When thermally activated (plasma-free) ALD of NiAl on NiAl(110) exposing both Al and Ni, half-cycles in the order Ni(CO)₄, Al(CH₃)₃ (doses: 10 Pa for 2 s then 100 Pa for 10 s, with 5 s purges) is calculated with a mean-field microkinetic model on RPBE//rev-vdW-DF2 (worse than guessing on published processes) (remark: this model missed its lab check; growth from the precursor alone may be false; the model has no sink for the precursor's carbon, so any that stays limits growth; saturation is unsure, as dense layers rebuild the surface; no growth of NiAl, with solid C favoured; that may be false, as this functional puts deposition too far uphill), the net number of Al atoms deposited per unit area per cycle at 200 °C is 0.00 atoms/nm² and the net number of Ni atoms deposited per unit area per cycle at 200 °C is 0.00 atoms/nm².
When thermal atomic layer deposition of Al₃Ti from TiF₄ followed by AlH(CH₃)₂ on the Al-terminated Al₃Ti(110) surface (doses: 10 Pa for 2 s then 100 Pa for 10 s, with 5 s purges) is calculated with a mean-field microkinetic model on r2SCAN+rVV10//rev-vdW-DF2 (worse than guessing on published processes) (remark: this model missed its lab check; saturation is unsure, as dense layers rebuild the surface; the cycles deposit an excess of the co-reactant's metal, off the film's composition, with solid C favoured; the amount may depend on the film's assumed reach; the co-reactant alone keeps depositing its own metal), the net number of Al atoms deposited per unit area per cycle at 300 °C is 21000 atoms/nm² and the net number of Ti atoms deposited per unit area per cycle at 300 °C is 5.1 atoms/nm².
When thermally activated atomic layer deposition of Al₃Ta on the Al termination of Al₃Ta(110) by alternating exposure to Ta[N(CH₃)₂]5 and then Al(CH₃)₃ (doses: 10 Pa for 2 s then 100 Pa for 10 s, with 5 s purges) is calculated with a mean-field microkinetic model on rev-vdW-DF2 (worse than guessing on published processes) (remark: this model missed its lab check; the model has no sink for the precursor's carbon, so any that stays limits growth; saturation is unsure, as dense layers rebuild the surface; the cycles deposit an excess of the co-reactant's metal, with solid C favoured; the co-reactant alone keeps depositing its own metal), the net number of Al atoms deposited per unit area per cycle at 400 °C is 3.6 atoms/nm² and the net number of Ta atoms deposited per unit area per cycle at 400 °C is 0.00 atoms/nm².
When ABC-type thermal ALD of TiAl (A = TiI₄, B = Al(CH₃)₃, C = H₂) on the Al-terminated γ-TiAl(110) surface (doses: 10 Pa for 2 s then 100 Pa for 10 s then 100 Pa for 10 s, with 5 s purges) is calculated with a mean-field microkinetic model on rev-vdW-DF2 (worse than guessing on published processes) (remark: this model missed its lab check; saturation is unsure, as dense layers rebuild the surface; no growth of TiAl, with solid C favoured; that may be false, as this functional puts deposition too far uphill), the net number of Al atoms deposited per unit area per cycle at 400 °C is 0.00 atoms/nm² and the net number of Ti atoms deposited per unit area per cycle at 400 °C is 0.00 atoms/nm².
When thermal ALD of RuAl on Al-terminated RuAl(100) from Ru(Me-amd)2(CO)2, then Al(CH3)3 (doses: 10 Pa for 2 s then 100 Pa for 10 s, with 5 s purges, Me-amd: N,N'-dimethylacetamidinate) is calculated with a mean-field microkinetic model on rev-vdW-DF2 (worse than guessing on published processes) (remark: this model missed its lab check; depends on steps whose barriers are unknown; growth from the precursor alone may be false; the precursor already loosens a ligand as it lands; the model has no sink for the precursor's carbon, so any that stays limits growth; no growth of RuAl, with solid C favoured; that may be false, as this functional puts deposition too far uphill; not yet steady), the net number of Al atoms deposited per unit area per cycle at 200 °C is 0.013 atoms/nm² and the net number of Ru atoms deposited per unit area per cycle at 200 °C is 0.00 atoms/nm².
When thermal ALD of CoAl on Al/Co-terminated CoAl(110) from CoCp2, then Al(CH3CH(CH2)CH3)3 (doses: 10 Pa for 2 s then 100 Pa for 10 s, with 5 s purges) is calculated with a mean-field microkinetic model on optB88-vdW//rev-vdW-DF2 (worse than guessing on published processes) (remark: this model missed its lab check; the model has no sink for the precursor's carbon, so any that stays limits growth; no growth of CoAl, with solid C favoured; that may be false, as this functional puts deposition too far uphill), the net number of Al atoms deposited per unit area per cycle at 400 °C is 0.00 atoms/nm² and the net number of Co atoms deposited per unit area per cycle at 400 °C is 0.00 atoms/nm².
When thermal ALD of IrAl on Al/Ir-terminated IrAl(110) from Ir(acac)3, then AlH3(N(CH3)3) (doses: 10 Pa for 2 s then 100 Pa for 10 s, with 5 s purges, acac: acetylacetonate) is calculated with a mean-field microkinetic model on r2SCAN+rVV10//rev-vdW-DF2 (worse than guessing on published processes) (remark: this model missed its lab check; the model has no sink for the precursor's carbon, so any that stays limits growth; the cycles deposit an excess of the co-reactant's metal, with solid C favoured; the co-reactant alone keeps depositing its own metal), the net number of Al atoms deposited per unit area per cycle at 400 °C is 48000 atoms/nm² and the net number of Ir atoms deposited per unit area per cycle at 400 °C is 0.00 atoms/nm².
When thermal ALD of Al3Sc on Al/Sc-terminated Al3Sc(111) from ScCp2Cl, then Al(CH3)2Cl, then H2 (doses: 10 Pa for 2 s then 100 Pa for 10 s then 100 Pa for 10 s, with 5 s purges) is calculated with a mean-field microkinetic model on rev-vdW-DF2 (worse than guessing on published processes) (remark: this model missed its lab check; the model has no sink for the precursor's carbon, so any that stays limits growth; saturation is unsure, as dense layers rebuild the surface; no growth of Al3Sc, with solid C favoured; that may be false, as this functional puts deposition too far uphill; not yet steady), the net number of Al atoms deposited per unit area per cycle at 200 °C is 0.00 atoms/nm², the net number of Sc atoms deposited per unit area per cycle at 200 °C is 0.00 atoms/nm², the net number of Al atoms deposited per unit area per cycle at 300 °C is 0.16 atoms/nm² and the net number of Sc atoms deposited per unit area per cycle at 300 °C is 0.00 atoms/nm².
When thermal ALD of RhAl on Al/Rh-terminated RhAl(110) from Rh(acac)3, then Al(N(CH3)2)3, then H2 (doses: 10 Pa for 2 s then 100 Pa for 10 s then 100 Pa for 10 s, with 5 s purges, acac: acetylacetonate) is calculated with a mean-field microkinetic model on r2SCAN+rVV10//rev-vdW-DF2 (worse than guessing on published processes) (remark: this model missed its lab check; the model has no sink for the precursor's carbon, so any that stays limits growth; no growth of RhAl, with solid Al2O3 favoured; that may be false, as this functional puts deposition too far uphill), the net number of Al atoms deposited per unit area per cycle at 100 °C is 0.00 atoms/nm² and the net number of Rh atoms deposited per unit area per cycle at 100 °C is 0.00 atoms/nm².
We ran a mean-field microkinetic model on rev-vdW-DF2 (worse than guessing on published processes) on thermal ALD of CuAl2 on Al-terminated θ-CuAl2(001) from [CuCl]3, then AlH3(N(CH3)3) (doses: 10 Pa for 2 s then 100 Pa for 10 s, with 5 s purges) (remark: this model missed its lab check; growth from the precursor alone may be false; some by-products' volatility is assumed; saturation is unsure, as dense layers rebuild the surface; unlimited, CVD-like growth from an endless supply of gas, off the film's composition; the amount may depend on the film's assumed reach; the co-reactant alone keeps depositing its own metal) and found that its net number of Al atoms deposited per unit area per cycle at 100 °C is 25000 atoms/nm², its net number of Cu atoms deposited per unit area per cycle at 100 °C is 86 atoms/nm², its net number of Al atoms deposited per unit area per cycle at 200 °C is 5.3e+06 atoms/nm², its net number of Cu atoms deposited per unit area per cycle at 200 °C is 86 atoms/nm², its net number of Al atoms deposited per unit area per cycle at 300 °C is 1.2e+07 atoms/nm² and its net number of Cu atoms deposited per unit area per cycle at 300 °C is 89 atoms/nm².